Calculated properties

Formula  Symmetry  System  Functional  Phonon thermal conductivity [W m⁻¹ K⁻¹]  Lattice thermal conductivity κ$_{pure}$ of isotopically pure material [W m⁻¹ K⁻¹]  Lattice thermal conductivity κ$_L$ for 100 nm grains [W m⁻¹ K⁻¹]  Thermal diffusivity of the lattice [mm²/s]  C$_V$ per unit volume [MJ/(m³ K)]  Heat-capacity-weighted anharmonic linewidth (% of frequency)
Co2 Fe1 Ge1 O6  R3, no. 146  temperature: 300 K  r²SCAN+U  16  16  8.5  5.0  3.14  1.2
ordered Ba$_{0.5}$Sr$_{0.5}$S  P4/nmm, no. 129  temperature: 300 K  r²SCAN+rVV10  5.3  5.4  3.1  4.0  1.32  1.9